crystal	space group	theory	result
Li2CeTeO6	R-3	DFT-r2SCAN	mean Bader charge (Li) 0.90 e; mean Bader charge (Ce) 2.47 e; mean Bader charge (Te) 3.46 e; mean Bader charge (O) -1.29 e
Ba3In4Sn2	C2/m	DFT-r2SCAN	mean Bader charge (Ba) 1.25 e; mean Bader charge (In) -0.46 e; mean Bader charge (Sn) -0.96 e
Sn3Au6Sr2	P-62m, hexagonal	DFT-r2SCAN	mean Bader charge (Sr) 1.47 e; mean Bader charge (Au) -0.69 e; mean Bader charge (Sn) 0.40 e
Ta7Se12	C2/m, monoclinic	r2SCAN+rVV10	mean Bader charge (Ta) 1.51 e; mean Bader charge (Se) -0.88 e